Q: What does PBEsol on HSE06 geometries give for C on Si's site next to interstitial H in diamond cubic Si [Fd-3m] (charge 0, spin 1/2, about C3v symmetry, nucleus: Si with 1 H at 2.14 Å and 3 Si at 2.31 Å, with the most spin) (remark: the isotropic part lacks core polarization)?
A: The ²⁹Si Fermi contact term is -76.4 MHz and the anisotropic part b of the silicon-29 hyperfine interaction (where A∥ = a + 2b) is -47.5 MHz.

Task: estimate the ωB97X-D3(BJ) result for gaseous SnCl2(py)⁻ (doublet, anion of: dichloro(pyridine)tin).
Answer: charge on the Sn atom from Hirshfeld population analysis (HPA) 0.23 e, Hirshfeld charge q(Cl) per atom -0.37 e, Hirshfeld charge on the pyridine ligand -0.50 e, Hirshfeld ρ<sub>s</sub>(Sn) 0.02, Hirshfeld spin population ρ<sub>spin</sub> of each Cl 0.01 and Hirshfeld spin population on the pyridine ligand 0.97

Task: estimate the r2SCAN with semicore states result for an O atom (bonded to 2 In and 1 Zn at 1.93 to 2.06 Å) in reduced-density amorphous InGaZnO<sub>4</sub> (ρ = 5.53 g cm⁻³) (quenched sample no. 6, free of defects) (remark: such values missed their lab check; a learned potential made the glass).
Answer: C_Q (e²qQ/h) of ¹⁷O 5.35 MHz

Q: What does r2SCAN-D4//ωB97X-D3(BJ) give for the gas-phase dissociative electron attachment e⁻ + AlH2(SiMe3) → AlH2 + SiMe3⁻ (remark: not checked against measurements)?
A: The thermodynamic energy threshold E<sub>thr</sub> at 0 K is 1.99 eV.